La2UO6(11-20) surface (P-3m1), film thickness 5.9 Å by r²SCAN+rVV10 -> γ_surf 1.00 J m⁻²